| compound | space group | functional | result |
|---|---|---|---|
| Y2CoGe3 | #25 | DFT (r2SCAN) | net magnetization 0.00 Bohr magnetons per atom |
| NiCoCl4 | P2/m | r2SCAN+U+rVV10 | mh* along b 1.7 m_0; m*h,a 2.2 m_0 |
| CaIrO3 | #167 | hybrid DFT (HSE06) | calculated bandgap Eg for a single spin orientation 2.86 eV |
| C6H8CuIN2 | #14 | r2SCAN+rVV10 | C46 1.9 GPa |